r2SCAN with HSE06 band edges run on Co₃Y on top of a-SiO₂ (remark: a learned potential made the glass; doubtful) finished: Schottky barrier height for holes = 5.93 eV